Simulation summary

- Ba2LaRuO6 in R-3, neutral cobalt in an interstitial position (Co_i), 30-atom cell: BEEF-vdW (remark: not the ground state) theoretical gap between the highest occupied and lowest unoccupied levels 0.000 eV
- TaMoS2Te2 in Pm, neutral interstitial molybdenum (Mo_i), 24-atom cell: DFT-r2SCAN (remark: doubtful: the cells may differ in a second way, such as a distortion that only some of them made, so their differences needn't come from the stated change) electronic DOS in a window of about ±0.4 eV centered on the Fermi energy 0.376 states/eV per atom
- ordered Hf0.5Zr0.5S0.5Se1.5 in Cm: rVV10 minimum optical phonon frequency ω_min at the Γ point (imaginary modes negative) 55.17 cm⁻¹
- Ca2BiF(110) slab in P2_1/c, 10.6 Å film: BEEF-vdW theoretical lowest direct bandgap 0.833 eV
- Ga4Al3As6Sb in Cm: PBE0-1/3 theoretical max. energy gap near EF 1.965 eV, theoretical gap between the highest occupied and lowest unoccupied levels 1.965 eV
- BaCuBiTe3 in P21/m, (010) surface, 4.4 Å film: DFT-HSE06 theoretical lowest direct bandgap 1.889 eV
- Fe2Rh8Zn2Sn3Pb in I4/mmm: BEEF-vdW (remark: doubtful: it includes the strain energy of another functional's geometry) excess enthalpy over a mechanical mixture of P4/mmm FeRh4ZnPb2 and P4/mmm FeRh4ZnSn2 3.112 meV atom⁻¹
- Heusler VNi2Al, substitutional copper on the nickel site (Cu_Ni), 1 in 16: optB88-vdW electronic DOS in a window of about ±0.4 eV centered on the Fermi energy 1.018 states/eV per atom
- BaAuGa in P2_13, neutral barium vacancy (V_Ba), 24-atom cell: DFT-HSE06 electronic DOS in a window of about ±0.4 eV centered on the Fermi energy 0.416 states/eV per atom
- MgHfPt14 in P4/mmm, neutral platinum vacancy (V_Pt) (site 5 of 5), 32-atom cell, from the pure elements: PET-OMAD-S (machine-learned potential) E_f 1.5 eV
- LaPdSn2 in Cmcm, (001) surface, 6.9 Å film: r²SCAN+SOC work function φ 4.0 eV
- Ta2W in P-3m1: DFT-PBEsol electronic DOS in a window of about ±0.2 eV centered on the Fermi energy 0.955 states/eV per atom, mean Fermi velocity ⟨vF⟩ 4.855 10⁵ m/s